Calculated properties

InGa5Te6 in Cm, sheet, 2 layers | r2SCAN+D3(BJ) | ionisation energy 5.13 eV
Li$_{2}$ReCl$_{6}$ in R$\bar{3}$, two-dimensional structure, 2 ML | PBE+D3(BJ) | ionisation energy 6.46 eV
ScAlN2 in R-3m, neutral Al vacancy, 28-atom cell, from the pure elements | MACE-MPA-0 (machine-learned potential) | E$_{form}$ 6.10 eV
In$_{2}$GaSbAs$_{2}$ in P3m1, $\mathrm{Si_{Ga}}$ (next to 3 As and 1 Sb), 1 out of 6 | r2SCAN meta-GGA (remark: doubtful: the moment doesn't fit the electron count, so bands are partly filled on this k-mesh) | net spin magnetisation per cell 0.556 Bohr magnetons | largest on-site spin moment 0.045 Bohr magnetons
ordered Al$_{0.5}$Ga$_{0.5}$Se, two-dimensional structure | DFT-LDA (remark: doubtful) | ionisation energy 6.00 eV
ordered Si$_{0.75}$Ge$_{0.25}$ in P$\bar{4}$m2 | GFN1-xTB (tight binding) | highest phonon frequency at q = 0 for the cell used in the calculation 435.2 cm⁻¹ | mixing energy relative to Ge and Si in the Fd$\bar{3}$m structure -71.53 meV atom⁻¹
γ-HAlO$_{2}$ in Cmc2$_{1}$, neutral $\mathrm{Va_{Al}}$, 32-atom host supercell | rev-vdW-DF2 | theoretical largest E$_{g}$ near the Fermi energy 5.263 eV | theoretical energy separation between the highest filled and lowest empty states 0.000 eV
Zr$_{4}$CN$_{3}$ in P4/mmm, neutral $\mathrm{Va_{N}}$ (site 2 of 2), (001)-oriented, in-plane biaxial strain of +2.4%, supercell size 32 atoms | DFT-LDA | density of states N(E) averaged over approximately E$_{F}$ ± 0.4 eV 0.307 states/eV per atom